fcc Cu(111) / ≈10 Å melt-quenched a-TiN / fcc Cu(111), minimum energy among 3 small samples, stack listed from the bottom, parallel close-packed rows, electrodes aligned with each other; DFT-r2SCAN (remark: a learned potential made the glass); Bader charge of interlayer Ti, averaged over atoms: 1.73 e; Bader charge of interlayer N, averaged over atoms: -1.67 e
cubic NiAl intermetallic (#221), unsupported Ø 0.94 nm nanowire with [110] axial orientation, made, modeled as a periodic Al12Ni12 cell of 24 atoms; RPBE on rescaled r²SCAN geometries; density of states at the Fermi level: 0.569 states/(eV atom)
amorphous indium gallium zinc oxide with an atomic ratio of In:Ga:Zn = 1:2:1, O atom (bonded to 3 Ga; 3.82 Å from the defect) at interstitial H (charge -1; as a hydroxyl; nearest metals Ga at 2.4 Å, Zn at 2.5 Å, Zn at 2.5 Å, In at 2.6 Å and Ga at 2.8 Å); LAK on r²SCAN geometries (remark: such values missed their lab check; a learned potential made the glass; metals trap two of the electrons, and in HSE06 such forms are almost never as stable as charge +1); nuclear quadrupole coupling constant C_Q of ¹⁷O: 4.76 MHz
CH2CNH on the Si-terminated (10-12) surface of TaSi2; optB88-vdW//rev-vdW-DF2 (remark: the same calculation in rev-vdW-DF2 missed its lab check); adsorption energy (negative values indicate binding): -2.41 eV; E_form (ref. CH4(g), NH3(g), H2(g)): 1.82 eV
GaN(000-1)-(2×2)-Ga_ad, clean surface, reaction In(CH3)3(g) → In(CH3)2* + CH3* (dissociative adsorption; In(CH3)2 goes to the N rest atom and CH3 to the Ga adatom) at an adatom and the nearest rest atom (bare Ga and bare N), surface supercell of 1.05 nm²; r²SCAN+rVV10; formed In-N bond length in the final state (FS): 2.12 Å; formed C-Ga bond length in the final state (FS): 1.95 Å
an α-In2Se3-type monolayer of Ga2S3, at +4% biaxial strain, uniform polarization reversal at fixed lattice, starting with the fourfold metal below and sixfold above, s is the path length over all atoms; r²SCAN+rVV10 (remark: not checked against measurements); energy relative to the start at s = 0.31 Å: 5.4 meV per 5-atom cell; energy relative to the start at s = 0.62 Å: 15.8 meV per 5-atom cell; energy relative to the start at s = 0.95 Å: 22.4 meV per 5-atom cell; energy relative to the start at s = 1.28 Å: 20.2 meV per 5-atom cell; energy relative to the start at s = 1.59 Å: 14.8 meV per 5-atom cell; energy relative to the start at s = 1.96 Å: 11.1 meV per 5-atom cell
Pca2₁ ZrO2 with Ce on 12.5% of the cation sites, clustered on neighbouring sites, fully relaxed Zr28Ce4O64 supercell, single-domain, x_1 along the long axis and x_3 along P, with P referenced to fluorite; DFT-HSE06 (remark: not checked against measurements); piezoelectric constant e33: -1.46 C/m2; piezoelectric constant e31: -1.87 C/m2; piezoelectric constant e32: -1.76 C/m2; piezoelectric constant e15: -0.25 C/m2; piezoelectric constant e24: 0.63 C/m2
ferroelectric NbLiO3, Al at the Li position; r²SCAN with HSE06 band edges + a polaron self-interaction correction (remark: such peaks were too low in GaN); emission peak energy for radiative hole capture in charge state +1: 3.82 eV
NbSi2 (P6222), randomly placed Si vacancies, 3.2 per 100 lattice sites, or 5% of the Si sites, atoms at rest, averaged over directions; LDA + Kubo-Greenwood on PBEsol geometries (remark: not checked against measurements); residual (zero-temperature) resistivity: 128 uOhm cm; ρ_res/c (c = defect concentration): 40 μΩ cm per % of sites
iron–yttrium neutral-atom pair in isolation, lowest-energy electronic solution found, vs. two non-interacting atoms; scalar-relativistic r²SCAN (remark: not checked against measurements); interaction energy at a separation of 1.2 Å: 33.06 eV; interaction energy at a separation of 1.3 Å: 18.23 eV; interaction energy at a separation of 1.4 Å: 9.277 eV; interaction energy at a separation of 1.5 Å: 4.082 eV; interaction energy at a separation of 1.6 Å: 1.269 eV; interaction energy at a separation of 1.8 Å: -1.299 eV
gaseous Ph, name: phenyl radical; B2GP-PLYP-D3(BJ)//ωB97X-D3(BJ) (remark: not checked against measurements); IP_vert: 9.08 eV; VEA: 0.61 eV; VDE of the anion: 1.45 eV
low-density amorphous InGaZnO4 (5.53 g/cm³), O atom (bonded to 1 In, 1 Ga and 1 Zn; 2.91 Å from the defect) at interstitial H (charge -1; as H on metal; nearest metals Zn at 1.6 Å, Zn at 1.7 Å, Zn at 2.9 Å, Zn at 3.1 Å and In at 3.3 Å); LAK on r²SCAN geometries (remark: such values missed their lab check; a learned potential made the glass; usually not the lowest form at this charge); nuclear quadrupole coupling constant C_Q of ¹⁷O: 3.81 MHz
the reaction AlHF2* → AlHF* + F* on Ir(111); rev-vdW-DF2 (remark: this method missed its lab check; the barrier may be too low, as DFT didn't follow the whole path; the barrier may be far too high, as the path may not begin at the reactant's lowest pose); transition-state level on the energy profile, with the gas-phase reactant as zero: -0.06 eV
OH-terminated a-Ta2O5 with 1.6 HF/nm² adsorbed (rearranged structure), cell area 1.27 nm²; HSE06//r²SCAN+rVV10 (remark: one patch of a glass that a learned potential made); energy of the highest occupied electronic state in the slab's upper half, with the vacuum level at zero: -8.20 eV; E_LUMO − E_vac for the upper half of the slab: -3.31 eV
the gas-phase reaction Hf(SiH3)Cl3 → HfCl3 + SiH3; r²SCAN-D4//PBE0-D3(BJ) (remark: not checked against measurements); bond dissociation energy at 298 K (as an enthalpy): 240.5 kJ mol⁻¹
gas-phase reaction BH3 → BH + H2; CCSD(T)//PBE0-D3(BJ) (remark: not checked against measurements); enthalpy change of the reaction at 298 K: 335.6 kJ mol⁻¹
Al(C2H5)Cp adsorbed on Al-terminated Al3Ti(110); optB88-vdW//rev-vdW-DF2 (remark: the same calculation in rev-vdW-DF2 missed its lab check); formation energy referenced to solid Al and gas-phase CH4 and H2: 5.83 eV
reaction I2* → 2 I* on Ru/Si-terminated CsCl-type RuSi(110); harmonic transition-state theory on r²SCAN+rVV10//rev-vdW-DF2 (remark: the same calculation in rev-vdW-DF2 missed its lab check on barriers; no saddle, as the path falls straight to the products; a reactant or product has no intact minimum); log10 kb (s⁻¹ per site, unit coverages) at 300 °C: 0.9
decomposition of surface-bound SiH2N(CH3)2 to surface-bound N(CH3)2 and SiH2 on silicon-terminated tetragonal MoSi2(112); rev-vdW-DF2; nitrogen-silicon distance in the activated complex (bond being broken): 2.41 Å; magnitude of the imaginary frequency at the transition state in the rigid-slab approximation: 86 cm^-1; net adsorbate charge at the transition state from Bader analysis: -0.45 e; ZPE correction to Ea,fwd: -0.04 eV
F on O's site in amorphous In-Ga-Zn oxide (In:Ga:Zn = 2:1:1), at an O site originally bonded to In at 2.02 Å, In at 2.06 Å, In at 2.12 Å; DFT-r2SCAN (remark: a learned potential made the glass; not checked against measurements; one site in one model; in a larger cell the conduction band may take its electrons; the ion has left its site, so it's more like an interstitial near a neutral vacancy); E_CBM - E(+1/-1): -0.79 eV
bare Ru(0001) slab, acetic acid adsorbed, supercell area of 1.01 nm²; r²SCAN+rVV10; shortest distance from the molecule's O to the surface's Ru: 2.15 Å; percentage elongation of the most stretched O-H bond of the adsorbate: 4 %; net QTAIM (Bader) charge of the adsorbed species: -0.04 e
TeO2(OH)4²⁻ (aq), S = 0 state in an octahedral environment; ωB97M-V/SMD//B3LYP-D4 with no outer waters; HOMO level: -9.792 eV; orbital energy of the possibly diffuse LUMO: 0.399 eV; continuum solvation free energy ΔG_solv: -958.2 kJ mol⁻¹; total dipole moment (COM origin): 7.46 D
silicon–palladium neutral-atom pair in isolation, lowest electronic state identified; scalar-relativistic r²SCAN; ΔE from the lowest to the next-lowest electronic configuration found at R = 0.35 Å: 0.10 eV; ΔE from the lowest to the next-lowest electronic configuration found at R = 0.4 Å: 0.32 eV; ΔE from the lowest to the next-lowest electronic configuration found at R = 0.45 Å: 0.21 eV; ΔE from the lowest to the next-lowest electronic configuration found at R = 0.5 Å: 0.29 eV; ΔE from the lowest to the next-lowest electronic configuration found at R = 0.6 Å: 0.99 eV; ΔE from the lowest to the next-lowest electronic configuration found at R = 0.7 Å: 0.08 eV
O-on-B substitutional defect paired with a neighbouring H adatom in unsupported monolayer h-BN; rev-vdW-DF2 (remark: the electrons may not be bound; such values missed their lab check); E(-1/-2) - E_VBM: 5.36 eV; defect level ε(-1/-2) with respect to the vacuum level: -0.61 eV